First-principles data

* CsCuF6 in R-3, biaxial ε_∥ = +1%, (10-10) plane: r²SCAN strain-induced change in total energy 0.291 meV per atom, average in-plane normal stress (+ tensile, − compressive) 0.278 GPa
* ZrCu3S4 in P-43m, biaxial ε_∥ = -1.5%, (001) plane: PET-MAD-S 1.6 (machine-learned potential) strain-induced change in total energy 2.685 meV per atom, average in-plane normal stress (+ tensile, − compressive) -1.382 GPa
* brownmillerite Sr2In2O5, (100) in-plane biaxial strain of +1.6%, no out-of-plane cell relaxation: SevenNet-l3i5 (machine-learned potential) strain-induced change in total energy 5.515 meV per atom, average in-plane normal stress (+ tensile, − compressive) 3.287 GPa
* Sc3AlO in Pm-3m, biaxial ε_∥ = -3%, (111) plane: MACE-MPA-0 (machine-learned potential) strain-induced change in total energy 21.64 meV per atom, average in-plane normal stress (+ tensile, − compressive) -7.125 GPa
* stannite-type Cu2ZnGeSe4, (110) in-plane biaxial strain of +2.25%, no out-of-plane cell relaxation: PET-OMat-S (machine-learned potential) strain-induced change in total energy 9.587 meV per atom, average in-plane normal stress (+ tensile, − compressive) 2.859 GPa
* Fe3Pd3Mn2 in Pmmm, biaxial ε_∥ = +1.6%, (001) plane: r²SCAN (remark: not the ground state; doubtful) strain-induced change in total energy 4.372 meV per atom
* Ga5N2P2As in Imm2, -1% [010] uniaxial strain: r²SCAN strain-induced change in total energy 0.971 meV per atom, uniaxial stress (+ tensile, − compressive) -1.826 GPa
* Ga6AlN2As5 in Cm, -3.6% uniaxial strain along [010], other dimensions held: PET-OMAD-S (machine-learned potential) strain-induced change in total energy 11.94 meV per atom, uniaxial stress (+ tensile, − compressive) -5.848 GPa
* V2NiAl2B2 in Cmmm, biaxial ε_∥ = -1%, (001) plane: MACE-MPA-0 (machine-learned potential) strain-induced change in total energy 2.270 meV per atom, average in-plane normal stress (+ tensile, − compressive) -3.392 GPa
* PtPd7 in Cmmm, +3% uniaxial deformation along [001], cell otherwise fixed: EAM (force field) strain-induced change in total energy 9.011 meV per atom, uniaxial stress (+ tensile, − compressive) 6.222 GPa
* CaAgTeF in P4/nmm, +0.5% uniaxial strain along [001]: r²SCAN strain-induced change in total energy 0.048 meV per atom, uniaxial stress (+ tensile, − compressive) 0.252 GPa
* CoNiAl3 in Imm2, +0.5% biaxial strain in the (100) plane: PET-OMat-S (machine-learned potential) strain-induced change in total energy 0.500 meV per atom, average in-plane normal stress (+ tensile, − compressive) 1.154 GPa